DFT results

rev-vdW-DF2 run on bare RuO2(110), ordered monolayer of the thiol C4H10S (R-SH → RS* + H*, R = butyl, H* on a surface anion), 5.1 molecules per nm², 2 per cell (remark: this kind of calculation missed its lab check; r2SCAN+rVV10's magnetism here may be an artefact; without spin, though the layer may be magnetic) finished: ML thickness (top atom of uncoated substrate to top atom of film, leaving out H) = 6.1 Å
rev-vdW-DF2 run on uncoated rutile-phase GeO₂(110), ordered monolayer of the alcohol C12H26O (R-OH → RO* + H*, R = dodecyl, H* on a surface anion), areal density 3.74 nm⁻², 2-molecule supercell (remark: this kind of calculation missed its lab check; sensitive to the slab's thickness; protons moved, so the layer isn't quite the equation's product) finished: ML thickness (top atom of uncoated substrate to top atom of film, leaving out H) = 11.4 Å
rev-vdW-DF2 run on bare Al(111), ordered monolayer of the phosphonic acid C18H39O3P (R-PO(OH)2 → RPO3H* + ½ H2, R = octadecyl), 3.63 molecules per nm², 1 per cell (remark: this kind of calculation missed its lab check) finished: ML thickness (top atom of uncoated substrate to top atom of film, leaving out H) = 17.5 Å
rev-vdW-DF2 run on 4H-SiC(0001), with one OH on each top Si atom, ordered monolayer of the silanetriol C12H25F3O3Si (O-H* + R-Si(OH)3 → O-Si(OH)2R* + H2O, R = 12,12,12-trifluorododecyl), 3.49 molecules per nm², 2 per cell (remark: this kind of calculation missed its lab check; on the hexagonally stacked one of this polytype's two terraces; the silanes aren't cross-linked) finished: ML thickness (top atom of uncoated substrate to top atom of film, leaving out H) = 13.0 Å